When SrVO3 (P21/m) is calculated with r2SCAN+U, the highest lattice vibrational frequency is 877 cm^-1, the maximum longitudinal phonon frequency at the Gamma point is 865 cm^-1, the first moment of the normalized phonon density of states is 345 cm^-1, the Debye temperature Θ_D based on the mean phonon frequency ⟨ω⟩ is 661 K, the largest phonon band gap is 22 cm^-1 and the zero-point vibrational energy (ZPVE) is 64.1 meV per atom.

When the Ru 3d core level of cubic SrRuO3 (reference: ruthenium, in space group 194) is calculated with r2SCAN, the electron binding energy with the Fermi level taken as zero is 281.05 eV, the chemical shift of the core level is 1.05 eV, the initial-state contribution to the binding energy shift is 1.44 eV and the relaxation contribution to the binding energy shift is -0.39 eV.